1. Ga at the Cu/TiN coincidence phase boundary with (111) planes facing each other and Ti-terminated TiN, one solute atom per 0.66 nm², matched at 4:3 surface cells, rotated by 30°, TiN strained by -2.4% and -2.4%: PBEsol (remark: the same calculation in r2SCAN missed its lab check; an idealized interface, with no sites tried inside the TiN; the conductor would break within itself first) Rice-Wang strengthening energy per solute atom (positive = strengthening, negative = embrittling), solute remaining on the Cu surface -0.17 eV
2. S atom replacing Mo at the coincident-lattice interface between tetragonal MoSi2(110) and the (001) face of TiN, one solute atom per 1.06 nm², matched at 6:12 surface cells, rotated by 1.7°, TiN strained by 2.7% and -3.8%: RPBE (remark: the same calculation in r2SCAN missed its lab check; an idealized interface, with no sites tried inside the TiN) change in Griffith work of interfacial separation per solute atom (Rice-Wang, negative if embrittling), solute on the TiN fracture surface -1.04 eV